Calculations on the [Zr(C2O4)(H2O)6]²⁺ complex in water (dodecahedral, singlet, ligand bound by 2 carboxyl O; ligand, in any protonation state: oxalate) with B3LYP-D4/C-PCM with no outer waters yield a shortest Zr–O(carboxyl) bond length of 2.107 angstrom, a longest Zr–O(carboxyl) bond length of 2.139 angstrom, a minimum Zr–O(H2O) bond distance of 2.223 angstrom and a greatest zirconium–oxygen bond length to an aqua ligand of 2.294 angstrom. Calculations on a surface Mo atom (bonded to O and 10 Mo, and to C of the adsorbate; 1.0 Å below the adsorbate-free surface's top heavy atom; one of 2 alike) beside reacted Mo(CO)6 (split into C5MoO5 (on Mo and O) and CO (on Mo)) on half-monolayer (2×1) phase of O in triply coordinated sites on Mo(110) (adsorbed at a surface density of 0.89 × 10¹⁴ per cm²) with PBEsol ΔSCF on r2SCAN+rVV10 geometries (remark: its lab check passed, but had no case like this; other products may be lower) yield a Mo 3d5/2 core-electron binding energy (CEBE) from EF on a scale anchored to one measured line of 228.01 eV and a Mo 3d5/2 chemical shift referenced to the substrate's own Mo 3d5/2 line of 0.11 eV. With HISS, we obtain for H interstitial in amorphous In-Zn-O (In:Zn = 5:1) (averaged over sites, EF = CBM, ½H2 reference) (remark: a learned potential made the glass; not checked against measurements) a defect formation energy, q = +1 of -0.97 eV and a formation energy in charge state -1 (hydride configurations only for charge -1) of 1.11 eV. Calculations on the gas-phase dissociative ionization e⁻ + WCl3Br2 → WCl3Br + Br⁺ + 2 e⁻ with r2SCAN-D4//ωB97X-D3(BJ) (remark: not checked against measurements) yield a thermodynamic threshold energy at 0 K of 14.08 eV. Calculations on wurtzite AlN co-doped with Mg (8.33% of cation sites) and Si (8.33% of cation sites) ((0001) epitaxial film, +2% biaxial strain, alloy modeled by one Al40Mg4Si4N48 SQS) with r2SCAN+rVV10 yield a mean Z*⊥(N), perpendicular to c of -2.53 e and a mean BEC of N along c of -2.70 e. With optB88-vdW//r2SCAN+rVV10, we obtain for the reaction O-H* + Ru(PhEt)(Et-chd) → O-Ru(PhEt)(Et-chd·H)* (Ru(PhEt)(Et-chd) = (1-ethyl-1,4-cyclohexadiene)(ethylbenzene)ruthenium) on amorphous Ta2O5 with 4.7 OH/nm² (1.27 nm² of surface per supercell) (remark: not checked against measurements; a structure isn't fully relaxed; one patch of a glass that a learned potential made; the path runs on past a lower product; the slab has a lower form) a ΔE, separated reactants → adsorbed products of -1.24 eV. Calculations on the reaction O-H* + O-Hf(OH)3* → (O)2Hf(OH)2* + H2O (condensation; following O-H* + HfCl4 → O-HfCl3* + HCl and then O-HfCl3* + H2O → O-HfCl2(OH)* + HCl and then O-HfCl2(OH)* + H2O → O-HfCl(OH)2* + HCl and then O-HfCl(OH)2* + H2O → O-Hf(OH)3* + HCl; the grafted Hf is bonded to two O and one OH of the surface) on hydroxylated m-HfO2(-111) with 2.3 terminal and 2.3 bridging OH groups per nm² (slab model with a 1.31 nm² lateral cell) with r2SCAN+rVV10 (remark: not checked against measurements) yield an activation barrier of 0.92 eV, a reverse barrier from the adsorbed products of 0.12 eV and an overall activation energy, largest rise from any state to a later one, with desorption included of 2.06 eV. With r2SCAN+rVV10, we obtain for HfI4 adsorbed on a full inhibitor layer of butanal (bound by butanal → C4H7O* + ½ H2; 4.0 per nm²) on bare (110) face of tungsten (1.48 nm² of surface per supercell) a d_min(Hf_molecule–H_inhibitor) of 3.00 angstrom, a vertical distance of the precursor's Hf above the undisturbed layer's highest heavy atom of 3.0 angstrom and a total Bader charge of the adsorbed molecule of 0.04 e. With r2SCAN on HSE06 geometries, we obtain for Si on Ga's site next to interstitial O in InGaZnO4 [P2/m] (Ga and Zn ordered in rows, charge 0, spin 1/2, about C1 symmetry, nucleus: O with 1 Si at 1.70 Å and 1 Ga at 1.83 Å, 2.02 Å from the atom with the most spin) (remark: this charge is never the stable one; in a test radical the isotropic part was over 25% off the all-electron value) an isotropic hyperfine parameter a for ¹⁷O of -87.8 MHz and a ¹⁷O dipolar hyperfine coupling T (A∥ = a_iso + 2T) of -70.0 MHz. With r2SCAN, we obtain for an O atom (neighbours In at 2.05 Å (which has 5 O), In at 2.17 Å (5 O), In at 2.18 Å (6 O), In at 2.26 Å (6 O); 3.9 Å from the defect) at interstitial H (charge -1; as H on metal; nearest metals In at 1.8 Å, In at 1.9 Å, Ga at 3.1 Å, Ga at 3.3 Å and In at 3.3 Å) in amorphous InGaZnO_x (In/Ga/Zn molar ratio 10/1/1) (remark: such values missed their lab check; a learned potential made the glass; usually not the lowest form at this charge; includes a lasting rearrangement of the glass; the sign means little, as η is near 1) an electric quadrupole coupling constant C_Q of the O-17 nucleus of -1.90 MHz and a quadrupole asymmetry parameter η of 0.76. Calculations on rs-AlN with 16.7 cation% Y (0 GPa, Al40Y8N48 quasirandom supercell, single configuration) with HSE06 on r2SCAN+rVV10 geometries (remark: the same calculation in r2SCAN+rVV10 missed its lab check) yield an energy relative to the wurtzite-type (B4) structure of 361.1 meV per formula unit. Calculations on Cl replacing Al at the coincidence interface of NiAl(110) with O-terminated α-quartz SiO2(0001) (solute replacing Al, d = 0.4 Å from the interface plane, solute density 1/1.74 nm⁻², coincidence cell 15:8, twist 30°, ε(SiO2) = 2.9%, 0.8%) with r2SCAN (remark: not checked against measurements; an idealized interface, with no sites tried inside the SiO2; the partner has distorted; a lower, rearranged form isn't counted; the solute relaxes over 1 Å off that site) yield a segregation energy relative to a substitutional site in bulk NiAl (negative = favorable segregation) of -3.10 eV. With r2SCAN, we obtain for a S atom occupying an O lattice site in monoclinic ZrO2 (O site, CN = 3 (Zr), d_avg = 2.09 Å, M = 0 μB (q = +6), 1 μB (q = +5), metastable at q = +6) (remark: it has rearranged away from the named sites; one charge is never the lowest (negative U); an unsure charge correction; one vibration describes it poorly; such values missed their lab check) an effective phonon energy at charge +6, +6/+5 configuration coordinate of 37 meV, a mean number of phonons emitted (Huang–Rhys factor) on relaxing in charge state +5 from the charge +6 geometry of 52 and an effective phonon energy at charge +5, +6/+5 configuration coordinate of 40 meV. With optB88-vdW//rev-vdW-DF2, we obtain for H atom transfer from adsorbed CHNH to the Si-terminated CoSi2(111) surface, leaving CNH* (remark: not checked against measurements) a ΔrE for separately adsorbed species of 0.56 eV. Calculations on the reaction O-H* + HfCl4 → O-HfCl3* + HCl at a full inhibitor layer of butylphosphonic acid (bound by BuPO3H2 + OH* → PC4H10O3* + H2O; 5.6 per nm²), less one molecule per cell, on OH-covered Cu2O(100) (5.6 bridging OH per nm²), a model for native Cu oxide (cell footprint 1.43 nm², gas pressure set to 10 Pa) with transition-state theory on r2SCAN+rVV10 (remark: not checked against measurements; from a constrained structure, not a true saddle; the reference layer relaxed to a lower form; the true top may be higher; with estimated vibrations) yield an activation energy of the reaction from the adsorbed state, from the local Arrhenius slope at 250 °C of 1.01 eV, a log10 of the forward prefactor in s⁻¹ at 250 °C, with the adsorbed state as the initial state of 12.5, a log10 of the rate constant from the adsorbed state in s⁻¹ at 250 °C of 2.8 and a log10 of the reactive uptake coefficient at 250 °C of -10.0. Calculations on the protonolysis reaction MoO2I2(g) + CH3OH(g) → MoO2(CH3O)I(g) + HI(g) with r2SCAN-D4//ωB97X-D3(BJ) (remark: the same calculation in ωB97M-V missed its lab check on transition metals' reaction enthalpies) yield a ΔHr(T = 298 K) of 2.2 kJ/mol. With r2SCAN+rVV10, we obtain for a Cl atom (in Cl3OW; bonded to W) of reacted WOCl4 (split into Cl3OW (on Ir) and Cl (on Ir)) on adsorbate-free Ir (111) facet (adsorbed at a surface density of 0.98 × 10¹⁴ per cm²) (remark: other products may be lower) a Cl-W bond distance of 2.29 angstrom and a vertical offset Δz from the highest non-H atom of the pre-adsorption surface of 4.0 angstrom. With rev-vdW-DF2, we obtain for CH2CCH adsorbed on Mo/N-terminated β-Mo2N(001) (remark: this method missed its lab check) a formation energy w.r.t. CH4(g) + H2(g) of 2.18 eV. Calculations on the 8-formula-unit perovskite SrTiO3 cell containing 1 Ga in place of Ti and 1 H on interstitial sites (lowest-energy configuration found, zero stress, space group P1, pseudocubic axes a ≤ b ≤ c, single-domain response at 0 K and constant strain) with PBEsol (remark: the same calculation in r2SCAN+rVV10 missed its lab check; a very soft mode makes the permittivity uncertain along one axis; functionals disagree over twofold along one direction; functionals disagree on whether it's polar; the cell is polar, so this may be a frozen ferroelectric's response; omits the quantum motion that keeps real SrTiO3 non-polar) yield a smallest eigenvalue of the static dielectric tensor of 93.8, a second-largest eigenvalue of the total (electronic + ionic) dielectric tensor of 124 and a largest principal component of the total (electronic + ionic) static dielectric tensor of 342. With LDA, we obtain for wurtzite GaN co-doped with Mg (8.33% of cation sites) and Si (8.33% of cation sites) ((0001) monodomain film, in-plane biaxial strain -2%, a single quasi-random Ga40Mg4Si4N48 configuration) (remark: the same calculation in r2SCAN+rVV10 missed its lab check) an out-of-plane d33,f of a substrate-clamped film of 1.44 pm/V. With ωB97M-V//ωB97X-D3(BJ), we obtain for the gas-phase dissociative ionization e⁻ + ZnEt(NHtBu) → ZnEt⁺ + NHtBu + 2 e⁻ (remark: not checked against measurements) a thermodynamic threshold energy at 0 K of 10.31 eV. Calculations on a single Ru adatom on Ru(0001), with a full layer of H in fcc hollows with r2SCAN+rVV10 (remark: it has partly or wholly broken a bond of the surface; functionals disagree on its spin) yield a dTS(ad–H), shortest, lowest-barrier hop of 1.59 angstrom, an adatom z coordinate at the saddle point of the easiest hop, with the clean surface's topmost atom at z = 0 of 1.05 angstrom, a net atomic charge from Bader analysis at the saddle of the easiest hop of 0.29 e and a magnitude of the adatom's Hirshfeld spin moment at the transition state of the lowest-barrier hop of 1.95 μB. Calculations on Br atom transfer from adsorbed TiBr2 to the Al-terminated Al3Ti(110) surface, leaving TiBr* with harmonic transition-state theory on optB88-vdW//rev-vdW-DF2 (remark: the same calculation in rev-vdW-DF2 missed its lab check on barriers; the program warned about an electronic state) yield a log₁₀ of the forward rate constant kf (s⁻¹) at 200 °C of 4.8, a log₁₀ of the forward rate constant kf (s⁻¹) at 300 °C of 6.1, a log₁₀ of the forward rate constant kf (s⁻¹) at 400 °C of 7.1 and a base-10 logarithm of the per-site reverse rate constant in s⁻¹ at 300 °C and unit coverages of 11.3. Calculations on one Ne atom in amorphous SiO2 (low density) (bottleneck geometry for a single cell: centre to nearest atom of the empty glass 3.08 Å, shortest guest–glass separation Ne···O 3.08 Å) with transition-state theory on r2SCAN+rVV10 (remark: not checked against measurements; the glass is a bond-switching model; may be far too high, as there is hardly a barrier; the barrier is only a lower bound for its path; a lower path may be missing; the top is approximate, as no saddle converged; uncertain by an order of magnitude or more; a real film may be far more permeable) yield a log₁₀[P/(mol m⁻¹ s⁻¹ Pa⁻¹)] (that cell, dilute gas, 25 °C) of -11.4, a log₁₀[P/(mol m⁻¹ s⁻¹ Pa⁻¹)] (that cell, dilute gas, 200 °C) of -11.8, a log₁₀[P/(mol m⁻¹ s⁻¹ Pa⁻¹)] (that cell, dilute gas, 400 °C) of -12.0 and a log₁₀[P/(mol m⁻¹ s⁻¹ Pa⁻¹)] (that cell, dilute gas, 900 °C) of -12.1. Calculations on a Pca2_1 Hf0.5Zr0.5O2 (011) slab in vacuum (12 cation layers) (polar axis along c, alternating Hf and Zr planes, 3 H2O adsorbed on each surface and 1 H⁺ transferred from the positive to the negative surface per 37 Å² cell) with r2SCAN+rVV10 (remark: not checked against measurements) yield a γ_surf (mean of both faces, relative to the crystal and free H2O at 0 K) of -0.09 J/m^2, an E − E_ref (ref.: bulk monoclinic P21/c with isolated H2O at 0 K) of 20.8 meV per cation and a parent-crystal ΔE vs. bulk monoclinic (P21/c) of 38.7 meV per cation. With rev-vdW-DF2, we obtain for one Ge-for-Si substitution 1.5 Å deep in IrSi(011) with Si termination (b < a < c setting) (remark: this method missed its lab check on pure metals) an energy to replace one silicon atom with germanium using the elemental solids as reservoirs of 0.79 eV and an E_seg (vs. equivalent site 4.5 Å deep, negative when this site is preferred) of -0.01 eV. Calculations on orthorhombic MoB with TASK (remark: not checked against measurements) yield an a-axis ρ₀λ figure of merit in the constant-mean-free-path approximation of 9.25 ×10⁻¹⁶ Ω m², a ρλ along the b axis at constant λ of 7.96 ×10⁻¹⁶ Ω m², a product of bulk resistivity and electron mean free path for current along c, with constant mean free path of 5.66 ×10⁻¹⁶ Ω m² and a product of bulk resistivity and electron mean free path, averaged over current directions, with constant mean free path of 7.31 ×10⁻¹⁶ Ω m². Calculations on a surface C atom (bonded to 4 C; 1.5 Å below the surface's top heavy atom; one of 8 alike) of bare diamond(100), with symmetric dimers (2×1) with r2SCAN+rVV10 yield a length of the shortest carbon–carbon bond of 1.56 angstrom and a largest bonded C–C distance of 1.57 angstrom. Calculations on polar Pca2₁ Hf0.5Zr0.5O2 with cation-site fractions of 12.5% In and 12.5% Nb (unstressed, one Hf12Zr12In4Nb4O64 special quasi-random structure, single-domain, long axis labelled 1, positive 3 along the polarization relative to the fluorite parent phase) with r2SCAN+rVV10 yield a frozen-ion piezoelectric constant e33 of 0.63 C/m², an ionic contribution to the piezoelectric coefficient e33 of -2.38 C/m² and a clamped-ion C33 of 430 GPa. Calculations on the reaction O-GaMe2* + H2O → O-GaMe(OH)* + CH4 (co-reactant's ligand exchange; following O-H* + GaMe3 → O-GaMe2* + CH4; the grafted Ga is bonded to one O and one OH of the surface) on β-phase Ga2O3(010) surface after hydroxylation, with areal densities of 5.8 nm⁻² for terminal OH and 5.8 nm⁻² for bridging OH (slab model with a 1.37 nm² lateral cell) with transition-state theory on ωB97M-V//r2SCAN+rVV10 (remark: r2SCAN+rVV10 missed its lab check on barriers) yield a log10 of the rate coefficient in s⁻¹ for crossing the barrier out of the adsorbed state at 300 °C of 4.9 and a log10 of the rate coefficient in s⁻¹ for crossing the barrier out of the adsorbed state at 400 °C of 6.0. With scalar-relativistic PBE0, we obtain for an isolated pair of neutral Mg and Br atoms (lowest electronic state found, relative to the separate atoms) (remark: not checked against measurements; the basis may hold a barely bound electron too tightly) an interaction energy at a separation of 0.6 Å of 506.6 eV. Calculations on an O vacancy near the interface of HfO2/SiO2 on Si(110) (1.0 Å into the amorphous SiO2 from interface 2, the first interface of SiO2 with HfO2, at a site bonded to 2 Hf + 1 Si) with HSE06 (remark: one site in one model; this method missed its lab check) yield a Fermi contact coupling of 29Si at the atom carrying the most spin, charge state +1 of -891.1 MHz.